crystal, symmetry, case, method, remark, result
Y3CN, "Fddd, #70", -, r2SCAN, -, atomic volume 19.3 Å3/atom
Si2BO4N, P63/m, element: N, BSE on r2SCAN, -, E_CBM − E_peak for the first N K-edge XANES peak (BSE) 2.1 eV; linear dichroism at the N 1s absorption edge 6.54 Mb
TiSnF6, "P1, #1", -, r2SCAN, -, calculated direct band gap 3.22 eV
ScZr2N2, Immm, -, r2SCAN, -, ΔEf -1.60 eV per atom
Ag2AuPSe4, "Pmn2_1, #31", (010) face, r2SCAN, -, ionisation energy 5.02 eV
orthorhombic Y2W3O12, Pbcn, -, r2SCAN, -, atomic volume 21.1 Å3/atom
Cu3Zn2Ga, "P2/c, #13", -, r2SCAN, -, √⟨v_F²⟩ 11.43 10⁵ m/s; a-axis plasma frequency 8.09 eV; plasma frequency along the b axis 7.99 eV; unscreened plasma frequency along c 8.29 eV
GeSi3, "Pna2_1, #33", (101) face, r2SCAN, perhaps lowered by a distortion, surface energy γ 1.46 J/m2
Cu2CdP8, "P-1, #2", -, r2SCAN+rVV10, -, magnetization M 0.00 μB per atom
Y2Cu12MgO16, Fm-3, -, r2SCAN+U, -, magnetization M 0.00 μB per atom
Na4Ba3SrTi4Ta4O24, "Cm, #8", -, r2SCAN, -, r2SCAN-calculated ε_inf 5.17
MgPt5Si, "P4/mmm, #123", (111) face, r2SCAN, -, work function φ 4.95 eV
TaSbO4, Pna21, -, HSE06, -, ΔEf -2.27 eV per atom
BeB2CN4, "I-42m, #121", "temperature: 300, grain: 20", HSE06, -, "κL along the highest-κL direction (BTE, HSE06, 300 K) 625.14 W/m·K; κL,avg (300 K, isotopically pure, BTE, HSE06) 770.27 W/m·K; 4ph share of the total scattering rate of heat-carrying phonons at 300 K (HSE06 phonon BTE) 0.7 %; phonon mean free path at 50% cumulative lattice thermal conductivity at 300 K (BTE, HSE06) 352.3 nm; aa component of the lattice thermal conductivity tensor at 300 K (phonon Boltzmann equation, DFT-HSE06) 608.58 W/m·K; lattice contribution to the thermal conductivity along b at 300 K (Boltzmann transport, HSE06 hybrid functional) 608.58 W/m·K"
CaTe, "P6_3/mmc, #194", -, HSE06, -, calculated direct band gap 3.44 eV
Hg2CdSeS2, "Cmc2_1, #36", -, r2SCAN+rVV10, -, calculated EP at the smallest direct gap 5.19 eV